Computed values

At the HSE06 on r2SCAN geometries level, an O atom (neighbours In at 2.11 Å (which has 4 O), In at 2.14 Å (4 O), In at 2.20 Å (5 O), In at 2.32 Å (6 O); 3.58 Å from the defect) at an O vacancy holding one H (charge 0; as H on metal; the missing O was bonded to 2 In and 1 Zn; nearest metals In at 1.8 Å, In at 1.9 Å, Zn at 2.2 Å, Zn at 2.5 Å and In at 3.5 Å) in amorphous InGaZnO4 of low density (5.24 g/cm³) (remark: not checked against measurements; a learned potential made the glass; this form is never the stable one in HSE06) shows a ¹⁷O isotropic hfcc of -40.3 MHz, an oxygen-17 principal hyperfine parameter A of smallest magnitude of -31.8 MHz, a ¹⁷O hyperfine principal value (intermediate in magnitude) of -31.9 MHz and a largest-magnitude principal value of the ¹⁷O hyperfine tensor of -57.3 MHz.